{"compound": "dimerized Si(100) (2×1) fully covered by OH/H pairs, one per dimer, with the OH groups in line along one side of the row", "system": "surface O atom (bonded to H and Si, and to Ti of the adsorbate; donating an H bond to O; level with the adsorbate-free surface's top heavy atom) beside intact adsorbed TiBr4, 0.85 nm⁻² coverage", "method": "PBEsol ΔSCF on r²SCAN+rVV10 geometries", "remark": "its lab check passed, but had no case like this; the surface is metastable, as it has a lower form", "core-level O 1s binding energy (from the vacuum level of the adsorbate-free surface, calibrated to one measured line) [eV]": 536.97}